Calculated properties

[sX-LDA] Mg2GaSbN4 [Pmc21]: electron band mass = 0.18 m_e